Simulation summary

Crystal, Symmetry, Theory, Result
TaScCa2O6, P2_1/m, r2SCAN, "electrons per atom (filled shells, Sc 3d) 1.2; band centre from the valence band top (filled shells, Sc 3d) -2.25 eV; electrons per atom (filled shells, Ta 5d) 2.4; band centre from the valence band top (filled shells, Ta 5d) -3.75 eV; electrons per atom (filled shells, O 2p) 5.1; band centre from the valence band top (filled shells, O 2p) -2.01 eV"
La2Pt4AuP3, P-4m2, r2SCAN, "electrons per atom (filled shells, Au 5d) 9.6; band centre from the Fermi level (filled shells, Au 5d) -4.77 eV; electrons per atom (filled shells, P 3p) 3.6; band centre from the Fermi level (filled shells, P 3p) -4.67 eV"
ZnNi9Cr2, P4/mmm, r2SCAN, "electrons per atom (filled shells, Cr 3d) 5.1; band centre from the Fermi level (filled shells, Cr 3d) -2.51 eV; electrons per atom (filled shells, Ni 3d) 8.8; band centre from the Fermi level (filled shells, Ni 3d) -2.11 eV; electrons per atom (filled shells, Zn 3d) 10; band centre from the Fermi level (filled shells, Zn 3d) -7.32 eV"
RhBiS2, P3m1, r2SCAN+rVV10, "electrons per atom (filled shells, Bi 6s) 1.9; band centre from the Fermi level (filled shells, Bi 6s) -10.85 eV; electrons per atom (filled shells, Bi 6p) 2.7; band centre from the Fermi level (filled shells, Bi 6p) -3.02 eV; electrons per atom (filled shells, Rh 4d) 7.8; band centre from the Fermi level (filled shells, Rh 4d) -3.09 eV"
CoSbSe3, Pnma, r2SCAN+rVV10, "electrons per atom (filled shells, Co 3d) 7.7; band centre from the valence band top (filled shells, Co 3d) -1.75 eV; electrons per atom (filled shells, Sb 5s) 1.9; band centre from the valence band top (filled shells, Sb 5s) -8.89 eV; electrons per atom (filled shells, Sb 5p) 2.6; electrons per atom (filled shells, Se 4p) 4.4"
C15H12Br2O, Cc, r2SCAN+rVV10, "electrons per atom (filled shells, Br 4p) 5.1; band centre from the valence band top (filled shells, Br 4p) -1.37 eV"
BaCa6O17P4, R-3m, r2SCAN, "electrons per atom (filled shells, Ba 5p) 5.9; band centre from the valence band top (filled shells, Ba 5p) -11.01 eV; electrons per atom (filled shells, P 3p) 1.0; band centre from the valence band top (filled shells, P 3p) -5.61 eV; electrons per atom (filled shells, O 2p) 5.2; band centre from the valence band top (filled shells, O 2p) -3.19 eV"
Pt9Co2Mn, P4/mmm, r2SCAN, "electrons per atom (filled shells, Mn 3d) 5.5; band centre from the Fermi level (filled shells, Mn 3d) -2.89 eV; electrons per atom (filled shells, Co 3d) 7.5; band centre from the Fermi level (filled shells, Co 3d) -2.78 eV; electrons per atom (filled shells, Pt 5d) 9.0; band centre from the Fermi level (filled shells, Pt 5d) -3.57 eV"